Computed values

| Compound | Symmetry | Method | Magnetization M [μ_B/atom] |
|---|---|---|---|
| orthorhombic Sr4VOsO8 | No. 65 | r2SCAN | 0.2 |